First-principles data

Formula  System  Functional  Remark  Stable charge state across the Si₀.₅Ge₀.₅ band gap [e]
a Si dangling bond (backed by one Ge, one O and one Si) with added F near the interface of SiO2 on Si0.5Ge0.5(001) strained to Si  0.7 Å into the Si0.5Ge0.5 from interface 2  r²SCAN  one site in one model; shallow levels aren't counted; a lower structure may be missing  0.00